Sr3MgAg8 (Cm), neutral missing Ag atom (site 2 of 4), vs. pure elements, 36 atoms/cell by optB88-vdW (remark: doubtful: it includes the strain energy of another functional's geometry) -> energy of formation 1.1 eV
IrNi3 (P4/mmm), (110) surface plane, thickness t = 5.5 Å by DFT-HSE06 (remark: doubtful: it includes the strain energy of another functional's geometry) -> surface energy per unit area 1.9 J/m^2
NbAu2 (I4/mmm), neutral missing Au atom, 27 atoms/cell by DFT-r2SCAN -> DOS within ~0.4 eV of EF 0.698 states/eV per atom
HfTaNb (Cm) by PET-OMat-S (machine-learned potential) -> average volume per atom 19 Å^3/atom
RhAsTe, thin film exposing the (001) face, approx. thickness 12 Å, Bi instead of the outermost As by DFT-r2SCAN -> calculated band gap Eg 0.2 eV
Ta6Co7 (R-3m), Ni on the Co site (6-fold site), 1 in every 28 substituted by PET-OMat-S (machine-learned potential) -> energy of substitution 0.0 eV
CuGeO3 (C2/m), atomically thin sheet, 2L by MACE-MPA-0+D3(BJ) (machine-learned potential) (remark: not the ground state) -> cleavage energy 0.6 J/m^2
YbAuSb (P63mc), (10-10) surface, 8.1 Å film by SCAN+rVV10 (remark: 4f levels left out) -> electron affinity 4.4 eV